1. ReIrGa2Al2 (space group F222): DFT-r2SCAN density 11.15 g/cm³, energy above competing phases 16 meV/atom, cohesive energy 5.09 eV/atom
2. orthorhombic SrMnO(BO₃) (space group Pnma): r²SCAN+U+rVV10 density 4.50 g/cm³